Calculated properties

LDA gives MoW (space group Imma) a DOS within ~0.2 eV of EF of 0.540 states/eV per atom and a Fermi velocity averaged over the Fermi surface of 7.184 10⁵ m/s.

PBEsol predicts that the (110) surface of ZrTiSi4 (space group F222) (4.3 Å film) has a DOS within ~0.2 eV of EF of 0.444 states/eV per atom.